First-principles data

compound, case, method, remark, result
one helium atom introduced into the amorphous Ru50Ta50 structure, "in one cell, at the highest saddle of the easiest endless path, with nearby atoms Ta 1.97, Ta 2.08, Ta 2.09, Ta 2.52 Å away", DFT-r2SCAN, a learned potential made the glass, QTAIM charge on He -0.17 e; estimated partial volume per He atom 5.7 Å^3; maximum host-atom displacement (Ru atom) 0.42 Å
Sc2O3 (amorphous), "one He atom, solute at rest in its lowest-energy site in one amorphous cell, centred 2.1 Å from the nearest atom of the solute-free host, minimum solute–host separation r(He–Sc) = 2.14 Å", r²SCAN+rVV10, a learned potential made the glass, QTAIM charge of He -0.04 e; maximum displacement d_max of any glass atom 0.06 Å; glass strain energy 0.03 eV